With r2SCAN meta-GGA, we obtain for Y on Hf's site near the interface of monoclinic HfO2(001) on amorphous SiO2 (site bonded to 7 O atoms, 0.9 Å on the monoclinic HfO2 side of interface 2) (remark: one site in one model; a metastable level in HSE06; the same calculation in HSE06 missed its lab check) an ε(+1/0) − E_VBM (monoclinic HfO2) of 0.55 eV and an ε(0/-1) − E_VBM (monoclinic HfO2) of 0.81 eV.